DFT results

Crystal; Functional; Remark; Result
La3Cd on amorphous ZrO2; DFT-r2SCAN; a learned potential made the glass; work function of the parted electrode 2.751 eV
largely disordered Ag3Y on amorphous HfO2 with 7 O/nm² between them; DFT-r2SCAN; a learned potential made the glass; work function of the parted electrode 3.617 eV
crystalline Hf3W/a-HfO2 interface, interfacial oxygen 2 nm⁻²; DFT-r2SCAN; a learned potential made the glass; "work function of the parted electrode 3.566 eV; unrelaxed work of separation 3.548 J/m²"
crystalline Cu3Al/a-ZrO2 interface; DFT-r2SCAN; a learned potential made the glass; "work function of the parted electrode 4.565 eV; unrelaxed work of separation 1.686 J/m²"
crystalline Mo3TaN4/a-Al2O3 interface; DFT-r2SCAN; a learned potential made the glass; "work function of the parted electrode 3.559 eV; unrelaxed work of separation 1.528 J/m²"
largely disordered Zr3Rh/a-ZrO2 interface, interfacial oxygen 7 nm⁻²; DFT-r2SCAN; a learned potential made the glass; work function of the parted electrode 3.840 eV
crystalline Mo3ZrC4/a-HfSiO4 interface, interfacial oxygen 4.5 nm⁻²; DFT-r2SCAN; a learned potential made the glass; work function of the parted electrode 4.985 eV
Mo3Cu on amorphous ZrO2; DFT-r2SCAN; a learned potential made the glass; "work function of the parted electrode 4.141 eV; unrelaxed work of separation 2.344 J/m²"